Cl-covered Si(001)-2×1, band of the Ge-Si stretch of Si bonded to three Cl and Ge (mixed with the skeletal bend at Si bonded to three Cl and Ge; symmetric Si-Cl stretch of Cl bonded to Si; one mode per cell) at the reacting site after the step SiCl2(g) + Cl* → SiCl3* (at a surface Ge atom next to Ge), 2.4 nm² cell; PBEsol (remark: not checked against measurements; the product may have lower forms; rough, from few k-points); per-cell infrared absorption intensity summed over x and y in the surface plane 3.7 km/mol